O vacancy in the interfacial region of orthorhombic HfO2(100) on amorphous SiO2, depth 1.8 Å in o-HfO2 (from interface 1), 3-fold Hf-coordinated site / TASK (remark: one site in one model; the same calculation in HSE06 missed its lab check) / transition level above valence band of orthorhombic HfO2 (0/-2) 4.51 eV
product complex of the gas-phase protolysis WH2Cp2 + HBr → WH2CpBr + CpH, spin-zero state / ωB97X-D3(BJ) / H-C distance (bond that the reaction forms) 1.10 Å / H-C Mayer bond order (bond that the reaction forms) 0.95
adsorbate-free Ta(110), C atom (in C2H5Zn; bonded to 3 H and C) of reacted ZnEt2 (split into C2H5Zn (on Ta) and C2H5 (on Ta)), surface concentration Γ = 0.81 nm⁻² / r2SCAN ΔSCF on r2SCAN+rVV10 geometries (remark: its lab check passed, but had no case like this; other products may be lower; a charge-transfer final state, so the main line may lie higher) / core-level C 1s binding energy (from the Fermi level, calibrated to one measured line) 284.31 eV
wurtzite GaN (space group P63mc), Sn on Ga's site next to interstitial H, net spin 1 μB at charge +1 and 0 μB at charge 0, in a metastable form at charge +1 / DD-r2SCAN (remark: one charge is never the lowest (negative U); such values missed their lab check) / emission width at 0 K (electron capture at charge +1) 0.59 eV / emission width at 0 K (hole capture at charge 0) 0.42 eV